Simulation summary

Crystal & Symmetry & System & Method & Result \\
\hline
Cd₂SnSiP₄ & I4̄ & - & HSE06 & optical dielectric constant 9.35; optical index n 3.06; birefringence 0.002; sub-bandgap reflectance 0.257; electronic polarizability 32.8 Å³ per formula unit \\
Mg₂PdO₄ & Cmmm & holes & r2SCAN + spin-orbit coupling & Seebeck coefficient S at T = 900 K and doping concentration 1e+18 cm⁻³ 748 uV/K; Seebeck coefficient S at T = 900 K and doping concentration 1e+19 cm⁻³ 550 uV/K; Seebeck coefficient S at T = 900 K and doping concentration 1e+20 cm⁻³ 354 uV/K; Seebeck coefficient S at T = 900 K and doping concentration 1e+21 cm⁻³ 178 uV/K \\
Zr₅CuSb₃ & P6₃/mcm & - & r²SCAN & relative change in cell parameter a (%) for a relative volume change of 1% 0.32; linear strain along c (%) per 1% increase in volume 0.35 \\
LaAg3Se3 & R-3 & - & r2SCAN + spin-orbit coupling & 900 K thermoelectric power (TEP) without doping -537 uV/K \\